crystal & symmetry & system & theory & theoretical band gap [eV] & experiment \\
\hline
Mg3ZnTe4 & P-43m & +1.5% biaxial strain in the (111) plane & WC & 1.87 & - \\
Ag1 Cu1 Ge1 Hg1 Se4 & I-4 & -1% biaxial strain parallel to (100) & HSE06 & 0.39 & - \\
Ca1 Sn1 Sr2 Te4 & P2/m & - & HLE17 & 2.32 & - \\
Ca1 P4 Pd2 & I4/mmm & with the lattice vectors of BaPd2P4 & PBEsol & 0.00 & - \\
B2 Co2 N1 Sr1 & I4/mmm & P = 5 GPa & PBEsol & 0.00 & - \\
As2 S1 Zr2 & I4/mmm & - & PBEsol & 0.00 & - \\
hcp Ir & P63/mmc & - & PBEsol+SOC & 0.00 & Ir (phase not stated): band gap 0 eV (metallic, no gap) \\
Mg2Rh6C & Fm-3m & - & PBEsol & 0.00 & - \\
B2 Ga1 N1 P2 & P3m1 & - & r2SCAN & 1.28 & - \\
Al1 Ba1 In1 Pd1 & R3m & - & rev-vdW-DF2 & 0.00 & - \\
β′-MoO3 & - & - & HSE06 & 2.83 & MoO3 (α, orthorhombic, Pnma): optical gap 3.1 eV (powder, 298 K, approximate, UV-Vis diffuse reflectance) \\
Cd4 S3 Se1 & P-4m2 & - & HSE06 & 1.91 & - \\
Ba1 Pb3 Se4 & Cmmm & with the lattice vectors of BaPb3S4 & HSE06 & 1.00 & - \\
Au6 In3 Nb2 Ta1 & Cmmm & - & optB88-vdW & 0.00 & - \\
N4 Nb2 Ti1 Zr1 & P3m1 & with the lattice vectors of Hf2ZrTiN4 & HSE06 & 0.00 & - \\
RbInSe & Cmcm & - & HSE06 & 0.41 & - \\